First-principles data

- a-GaZnO (Ga:Zn = 5:1), Ga atom (bonded to 4 O; to 5 O without the defect; 2.57 Å from the defect) at interstitial H (charge -1; as H on metal; nearest metals Ga at 1.6 Å, Ga at 2.6 Å, Ga at 2.7 Å, Ga at 2.8 Å and Zn at 2.9 Å): LAK on r²SCAN geometries (remark: such values missed their lab check; a learned potential made the glass; usually not the lowest form at this charge) quadrupole interaction constant C_Q of the ⁷¹Ga nucleus 16.3 MHz